Calculated properties

We ran PBEsol on neutral V_Sc (site 2 of 3) in Sc5AuAl4 (P4/mmm, No. 123) (40-atom cell, chemical potentials of the pure elements) and found that its formation enthalpy is 1.3 eV.
We ran HSE12s on neutral V_Zn in Ag2ZnAsS4 (I-4, No. 82) (32 atoms/cell) and found that its N(E) within ~0.4 eV of E_F is 0.270 states/eV per atom.
When Hf3ZrPt4Ga2Bi2 (C2) is calculated with r2SCAN, the directional harmonic mean hole mass ⟨1/m_h*⟩⁻¹ is 0.365 mₑ and the mixing energy relative to Zr2Pt2GaBi and Hf2Pt2GaBi in the I-42d structure is -0.304 meV/atom.
We ran vdW-DF2 on Lu_Y (6-fold site) in Y3CuO6 (P-1, No. 2) (1 out of 9) (remark: doubtful: it includes the strain energy of another functional's geometry) and found that its substitution energy E_sub is 0.3 eV.
When Te4O9 (R-3, No. 148) is calculated with rev-vdW-DF2, the theoretical width of the largest electronic gap close to E_F is 2.118 eV and the theoretical highest occupied to lowest unoccupied eigenvalue gap is 2.118 eV.
When PtV2Se6 (C2/m) is calculated with vdW-DF-cx, the N(E) within ~0.4 eV of E_F is 0.536 states/eV per atom, the spin polarisation near the Fermi level is 30.93 % and the highest spin moment of any atom is 1.135 μ_B.
We ran r2SCAN on neutral V_Ir in CaLaIr (Pnma, No. 62) (24 atoms/cell) and found that its N(E) within ~0.4 eV of E_F is 0.690 states/eV per atom.
When a two-dimensional (2D) nanosheet of Hf2ZrS3Se3 (P31m, No. 157) (layer count 1) is calculated with HSEsol+SOC (remark: doubtful), the E_vac − E_VBM is 6.3 eV.